Computed values

DFT (r2SCAN) run on Nb3CN2 [R32] finished: density of states within about 0.2 eV of the Fermi level = 0.413 states/eV per atom
DFT (PBEsol) run on Pt3Zn3Sb2 [Pmm2], at 8 GPa finished: density of states within about 0.2 eV of the Fermi level = 0.379 states/eV per atom
DFT (PBE) run on tetragonal zirconium chromium boride Zr2CrB2 [#127], without spin polarization finished: density of states within about 0.2 eV of the Fermi level = 0.720 states/eV per atom, energy relative to the ferromagnetic start = 13.47 meV per Cr atom
revPBE run on tetragonal titanium molybdenum nitride TiMoN [#109], +2.4% uniaxial strain parallel to [100] finished: density of states within about 0.2 eV of the Fermi level = 0.789 states/eV per atom
WC run on cubic vanadium platinum silicide VPtSi [#216] finished: density of states within about 0.2 eV of the Fermi level = 0.821 states/eV per atom, mean Fermi velocity = 1.662 10⁵ m/s, spin polarisation near the Fermi level = 95.45 %, largest spin moment on one atom = 0.958 μB
LAK run on SrPt2 [Fd-3m] finished: density of states within about 0.2 eV of the Fermi level = 0.610 states/eV per atom
DFT (PBEsol) run on hcp tantalum metal [#194] finished: density of states within about 0.2 eV of the Fermi level = 1.249 states/eV per atom, mean Fermi velocity = 4.962 10⁵ m/s
LAK run on cubic Ge (germanium) [#221], under 10 GPa pressure finished: density of states within about 0.2 eV of the Fermi level = 0.404 states/eV per atom, mean Fermi velocity = 15.06 10⁵ m/s
DFT (PBEsol) run on Pt2Ni2SiGe3 [Pm], +1% biaxial strain in the (001) plane finished: density of states within about 0.2 eV of the Fermi level = 0.331 states/eV per atom, energy relative to the unstrained cell = 1.931 meV/atom, mean in-plane stress, positive in tension = 2.229 GPa
DFT (LDA) run on rhombohedral titanium tungsten nitride TiWN2 [#166], under 6 GPa pressure finished: density of states within about 0.2 eV of the Fermi level = 0.511 states/eV per atom, mean Fermi velocity = 6.159 10⁵ m/s
PBE+D3(BJ) run on hexagonal tantalum tungsten selenide TaWSe4 [#187], -1% uniaxial strain parallel to [11-20] finished: density of states within about 0.2 eV of the Fermi level = 0.437 states/eV per atom, energy relative to the unstrained cell = 1.132 meV/atom, uniaxial stress, positive in tension = -1.703 GPa
r2SCAN+rVV10 run on HfV4C2N3 [R3m], at 8 GPa finished: density of states within about 0.2 eV of the Fermi level = 0.575 states/eV per atom